amorphous SiO2 with 4.1 OH per 100 Å² of surface, (cyclopentadienyl)tris(dimethylamido)hafnium adsorbed on a full inhibitor layer of butyltrihydroxysilane (bound by Si(nBu)(OH)3 + H* → SiC4H11O2* + H2O; 2.8 per nm²), cell footprint 1.45 nm², gas pressure set to 10 Pa; transition-state theory on ωB97M-V//r2SCAN+rVV10 (remark: not checked against measurements; one patch of a glass that a learned potential made; the slab has a lower form; with estimated vibrations); log10 of the equilibrium fractional coverage by the intact molecule, ignoring reactions (250 °C): -5.2
clean W(110), HfCl4 adsorbed on a full inhibitor layer of C6H6 (bound by C6H6 → C6H5* + ½ H2; 2.7 per nm²), cell footprint 1.48 nm², gas pressure set to 10 Pa; transition-state theory on rev-vdW-DF2//r2SCAN+rVV10 (remark: not checked against measurements; with estimated vibrations); log10 of the equilibrium fractional coverage by the intact molecule, ignoring reactions (250 °C): -9.7